Calculated properties

Q: What does r²SCAN give for a Ge–N defect pair (Ge_Si–Nᵢ) in diamond cubic Si (charge -1, C1 symmetry, atom: the defect's N, with 2 Si as neighbours)?
A: The bond angle Si-N-Si is 141 degrees.